crystal, space group, method, conduction-band effective mass [mₑ]
orthorhombic Tl4Bi2S5, "Pnma, #62", r2SCAN+rVV10, 0.28
rhombohedral PbTi(BO3)2, "R-3, #148", DFT (r2SCAN), 3.90
monoclinic TlMnSbS3, "P2_1/m, #11", r2SCAN+rVV10, 0.60
monoclinic Ca6Se5, "C2/m, #12", r2SCAN+rVV10, 0.60
monoclinic Na2TiSb2Se6, "C2/m, #12", r2SCAN+rVV10, 3.40
monoclinic barium pyroborate (Ba2B2O5), "P2_1/c, #14", DFT (r2SCAN), 0.56
CuMnP2O7, C2, r2SCAN+U, 5.80
tetragonal Rb2TcIBr5, "I4mm, #107", r2SCAN+rVV10, 2.10
monoclinic C2H8Co3O10S2, "P2_1/c, #14", r2SCAN+rVV10, 36.00
rhombohedral CaNiPd3O8, "R-3m, #166", r2SCAN+U, 1.80
triclinic CsSb2S4, "P-1, #2", r2SCAN+rVV10, 0.58
rhombohedral Na2MgP2O7, "R32, #155", DFT (r2SCAN), 0.58